First-principles data

ordered Si0.5Ge0.5 [R-3m] by GGA-PBEsol -> volume 21.3 Å³/atom
Sc2Ga2SiO8 [C2/m] by MACE-MPA-0 (machine-learned potential) -> lowest optical phonon at the zone centre (negative if imaginary) -59.41 cm⁻¹